Within DD-PBE0 on HSE06 geometries, a N antisite on the Ga site in GaN (charge -2, spin 1, about C1 symmetry, nucleus: Ga with 4 N at 1.91 to 1.95 Å, 4.51 Å from the atom with the most spin) (remark: the state is in doubt; the ground state is unsure) is found to have a ⁶⁹Ga quadrupole coupling constant of 8.16 MHz and an integrated spin magnetization in the atom's Voronoi volume of 0.003 electrons.